Computed values

| compound | system | functional | remark | surface segregation energy from a substitutional site in bulk Ru, solute at its most stable site on either fracture surface (negative if bound) [eV] |
|---|---|---|---|---|
| palladium impurity at the (20-21)[1-210] symmetric tilt boundary in hexagonal close-packed ruthenium | A = 0.72 nm² per solute | r2SCAN meta-GGA | not checked against measurements; the host has moments that may be an artifact | -1.13 |